amorphous SiO2 with 4.1 OH per nm², carrying the product of O-H* + MoCp2H2 → O-MoH(C5H5)2* + H2, H2 adsorbed, 1.45 nm² cell | optB88-vdW//r2SCAN+rVV10 (remark: not checked against measurements; one patch of a glass that a learned potential made; the precursor's own reaction is doubtful; the slab has a lower form) | molecular adsorption energy, E(surface + molecule) − E(surface) − E(molecule) -0.16 eV